{"compound": "WSiC2", "space_group": "P-4m2", "method": "PBEsol", "remark": "doubtful: the cell and its end members may not have kept one structure", "ΔH_mix relative to SiC (F-43m) and WC (F-43m) [meV/atom]": 324.0}